Simulation summary

Calculations on Au on a lattice site (Au_Si) in c-Si (ground-state structure at each charge state q) with HSE06 hybrid DFT (remark: the spin is unsure) yield a change in formation energy at a hydrostatic volume change of -1.5% (charge +1, Fermi level at the valence band top) of 23 meV, a change in formation energy at a hydrostatic volume change of +1.5% (charge +1, Fermi level at the valence band top) of -24 meV, a change in formation energy at -2% biaxial strain in the (001) plane in the most favourable orientation (charge +1, Fermi level at the valence band top) of -253 meV, a change in formation energy at +2% biaxial strain in the (001) plane in the most favourable orientation (charge +1, Fermi level at the valence band top) of -53 meV, a change in formation energy at -1% strain under uniaxial stress along [110] in the most favourable orientation (charge +1, Fermi level at the valence band top) of -1 meV and a change in formation energy at +1% strain under uniaxial stress along [110] in the most favourable orientation (charge +1, Fermi level at the valence band top) of -29 meV.